DFT results

## Pt(111)-(2×2) with 0.25 ML of O in fcc sites, surface Pt atom (bonded to 9 Pt, and to C of the adsorbate; 1.1 Å below the adsorbate-free surface's top heavy atom) beside the adsorbed product of the step Ru(dmbd)(CO)3 → Ru(dmbd)(CO)2* + CO* (dmbd = 2,3-dimethylbutadiene), coverage 0.94 per nm²
PBEsol ΔSCF on r2SCAN+rVV10 geometries results
remark: its lab check passed, but had no case like this; the program warned about the relaxation's electronic state; the product may have lower forms
core-level Pt 4f7/2 binding energy (from the Fermi level, calibrated to one measured line): 72.17 eV
core-level Pt 4f7/2 binding-energy shift (relative to the substrate's own line): 1.11 eV